Calculated properties

the aqueous cleavage of the Mo-O bond of MoO2(OH)-OMoO2OH (a cluster model of MoO3) by HF with H3O⁺, 3 further explicit waters, etchant at 1 mol/L, its parts already together, a path on which the metal first binds the new group
functional: ωB97M-V/SMD//B3LYP-D4
remark: this method missed its lab check; no saddle was found, so a constrained structure stands in for it; includes the metal's uptake of water; the metal may hold too few waters; forms with a further bridge, which can be much lower, were left out
electronic energy change from the separated reactants to transition state 3 (Mo-O bond dissociation): -74.5 kJ mol⁻¹

the aqueous oxidation of the In-P bond of In(OH)2(H2O)-PH2 (a cluster model of InP) by H2O2, no further explicit waters, etchant at 1 mol/L, multistep oxidation
functional: ωB97M-V/SMD//B3LYP-D4
remark: this method missed its lab check; probably too high, as this functional overestimates saddles with a long O-O bond; includes the metal's uptake of water; the metal may hold too few waters
electronic energy of the third transition state relative to the separated reactants (P-O forms, In-P breaks, O-O breaks and H transfer): 89.2 kJ/mol

Al–O bond cleavage in the aluminum silicate cluster model Al(OH)₂(H₂O)–OSi(OH)₃ by aqueous H₂O₂ with the reagent's O–O bond left intact, 3 additional explicit waters, etchant concentration 1 mol/L, via initial coordination of the entering group to the metal
functional: ωB97M-V/SMD//B3LYP-D4
remark: this method missed its lab check; includes the metal's uptake of water; the metal may hold too few waters; forms with a further bridge, which can be much lower, were left out
electronic energy of TS3 (H transfer) relative to the separated reactants: -25.0 kJ mol⁻¹

Si-N bond breaking by H2O in the water-solvated SiF₃-N(CH₃)SiH₃ cluster model of SiCN, in neat water with 3 additional explicit waters, associative route
functional: ωB97M-V/SMD//B3LYP-D4
remark: this method missed its lab check; no saddle was found, so a constrained structure stands in for it
electronic energy change from the separated reactants to transition state 3 (Si-N bond dissociation): -51.2 kJ mol⁻¹